When Ta((CH3)3CN)(CH3NCH2)(N(CH3)2)2 adsorbed on N-terminated ε-TaN(10-11) is calculated with rev-vdW-DF2, the shortest adsorbate-to-substrate Ta–N bond distance is 2.05 Å, the shortest bond from adsorbate Ta to surface Ta is 3.26 Å, the shortest adsorbate-to-substrate C–Ta bond distance is 2.30 Å, the shortest adsorbate-to-substrate N–Ta bond distance is 2.17 Å, the r_max(Ta–N), adsorbate-internal bonds is 2.42 Å and the r_max(C–N), adsorbate-internal bonds is 1.49 Å.